Computed values

orthorhombic ordered Mg0.5Cd0.25Hg0.25Te [Amm2] by PBEsol → calculated widest gap in the density of states around E_F 0.824 eV, calculated electronic gap between occupied and empty levels 0.824 eV
AgAlS2 [P3m1], Co substituting for Ag, 1 in 9 by DSH → calculated widest gap in the density of states around E_F 2.169 eV, calculated electronic gap between occupied and empty levels 2.169 eV, net spin magnetic moment per cell 2 Bohr magnetons, maximum site-projected spin moment 1.980 Bohr magnetons; vs lab value: undoped AgAlS2 (chalcopyrite, I-42d): band gap = 3.13 eV